| formula | functional | remark | result |
|---|---|---|---|
| largely disordered Ir3Ba deposited on amorphous zirconia, interfacial oxygen 7 nm⁻² | r2SCAN with HSE06 band edges | a learned potential made the glass; doubtful | Schottky barrier to the valence band 3.307 eV |
| amorphous Al2Mg2O5 deposited on 4H-SiC | r2SCAN with hybrid band edges | a learned potential made the glass | valence-band offset ΔE_v (hole barrier) 2.863 eV |
| largely disordered Sr3Nb deposited on amorphous hafnium oxide | r2SCAN with HSE06 band edges | a learned potential made the glass; doubtful | Schottky barrier to the valence band 4.576 eV |
| AgCd on amorphous Al2O3 | r2SCAN with HSE06 band edges | a learned potential made the glass; doubtful | Schottky barrier to the valence band 4.335 eV |
| crystalline Ti3Nb deposited on amorphous hafnium oxide | r2SCAN with HSE06 band edges | a learned potential made the glass; doubtful | Schottky barrier to the valence band 4.269 eV |
| amorphous Ga0.8Hf0.2O1.37N0.15 deposited on gallium nitride | r2SCAN with hybrid band edges | a learned potential made the glass | valence-band offset ΔE_v (hole barrier) 0.749 eV |
| crystalline MoAlC2 deposited on amorphous hafnium oxide | r2SCAN with HSE06 band edges | a learned potential made the glass; doubtful | Schottky barrier to the valence band 4.313 eV |
| monolayer PbI2 on Co(0001) | r2SCAN+rVV10 with HSE06 band edges | the sheet didn't stay whole; this method failed a lab check: a barrier's change between two contacts, against spectra | Schottky barrier to the valence band 2.013 eV |
| crystalline AuIr deposited on amorphous hafnium oxide, interfacial oxygen 4.5 nm⁻² | r2SCAN with HSE06 band edges | a learned potential made the glass; doubtful | Schottky barrier to the valence band 1.896 eV |
| crystalline TaTiN2 deposited on amorphous zirconia, interfacial oxygen 7 nm⁻² | r2SCAN with HSE06 band edges | a learned potential made the glass; doubtful | Schottky barrier to the valence band 3.094 eV |